Computed values

With HSE, we obtain for O interstitial near the amorphous Al$_2$O$_3$/amorphous In$_3$GaZn$_2$O$_8$ interface (5.0 Å from interface 2 in a-Al$_2$O$_3$, coordinated by 2 Al and 1 O in the 0 charge state and by 3 Al in the -2 charge state) (remark: one site in one model; shallow levels aren't counted; its depth differs with its charge) a most stable defect charge state with the Fermi energy at the amorphous In$_3$GaZn$_2$O$_8$ valence-band edge of 0.00 e and a q at E$_F$ = E$_{CBM}$ of amorphous In$_3$GaZn$_2$O$_8$ of -2 e.